DFT results

Within r2SCAN+U, CuMn₂F₆ (P2) is found to have a largest atomic magnetic moment of 4.22 Bohr magnetons, a saturation magnetic polarisation Js of 0.42 T and an energy advantage of parallel spin alignment over the best alternative arrangement of -53 meV per magnetic atom.
KLi2P (Fm-3m) was studied in derived from G0W0 with the Wannier-Mott model (from r2SCAN), where its calculated absolute offset of the optical energy gap from 3.1 eV equals 0.29 eV.
CsLiSi₂ (Fd3̄m) was studied in r2SCAN, where its net magnetic moment μ equals 0.00 μ_B/atom.
Within r2SCAN+rVV10, Cs₂Pt₃S₄ (P6₃/mmc) is found to have a calculated energy gap of 1.90 eV.
Within r2SCAN+U, BaMg₂Mo₃O₁₂ (R3̄c) is found to have an energy relative to the most stable decomposition products of 31 meV/atom.
Within r2SCAN+rVV10, Mg₃NiO₄ (Pm3̄m) is found to have an atomic volume of 9.1 Å^3/atom.
Cs₃LiSn₄ (P4̄m2) was studied in r2SCAN, where its net magnetic moment μ equals 0.00 μ_B/atom.
RbCuCrS₄ (I4̄) was studied in r2SCAN, where its density equals 3.27 g/cm^3, its energy relative to the most stable decomposition products equals 88 meV/atom and its cohesion energy equals 3.59 eV/atom.
Within r2SCAN+rVV10, CoFeTe₂ (P3̄m1) is found to have a largest atomic magnetic moment of 3.10 Bohr magnetons, a saturation magnetic polarisation Js of 0.00 T, a modulus of the electron spin polarization P(EF) of 0.0 % and an energy advantage of parallel spin alignment over the best alternative arrangement of -45 meV per magnetic atom.
Within r2SCAN, WRh₂Zn (Fm3̄m) is found to have an atomic volume of 14.3 Å^3/atom.
PbThF6 (Pmn21) was studied in r2SCAN+rVV10, where its net magnetic moment μ equals 0.00 μ_B/atom.
Within HSE06, BaCuF₄ (Cmcm) is found to have a net magnetic moment μ of 0.00 μ_B/atom.